DFT results

the CaGa2(10-10) surface (P6_3/mmc) (7.7 Å film) was studied in DFT (PBEsol), where its surface energy σ equals 1.46 J m⁻².
Within DFT (PBE), the TiV3O8(010) surface (Immm) (9.7 Å film) is found to have an average nearest-neighbour interatomic distance of 1.847 Å, a geometric slab thickness excluding atomic radii of 9.094 Å and a closest atom–atom distance of 1.685 Å.
Ba3Zr2SnO9 (Cmmm) was studied in B3LYP, where its computed E_gap equals 5.61 eV.
A Br substitutional on Se (BrSe) in InGaSeTe (R3m) (under -2.4% of biaxial strain in the (0001) plane (on the ordered crystal's own axes), 1 in 7) was studied in DFT (LDA) (remark: doubtful: it includes the strain energy of another functional's geometry), where its energy of substitution equals 0.13 eV.
Within DFT (PBEsol), the α-quartz SiO2(0001) surface (P3_221) (10.9 Å film) is found to have an average nearest-neighbour interatomic distance of 1.598 Å, a geometric slab thickness excluding atomic radii of 9.998 Å and a closest atom–atom distance of 1.520 Å.
Within r²SCAN+D3(BJ)-ATM, a two-dimensional (2D) nanosheet of Mo3S4Se2 (remark: doubtful) is found to have a valence band maximum below the vacuum level of 6.20 eV.
A sheet of In4Ga2TeSe5 was studied in DFT (PBEsol), where its valence band maximum below the vacuum level equals 5.48 eV.
A neutral vacancy on the Sc sublattice (VSc) (site 1 of 2) in ScInN2 (P-3m1) (36-atom cell) was studied in revPBE (remark: doubtful), where its total spin moment per cell equals 1 μB.